{"formula": "SrAuZn3", "sg": "I4mm", "xc": "PBEsol", "E_form [eV/atom]": -0.36}
{"formula": "ScLaRu2Sn2", "sg": "P4mm", "xc": "HSE06", "remark": "doubtful: it includes the strain energy of another functional's geometry", "E_form [eV/atom]": -0.66}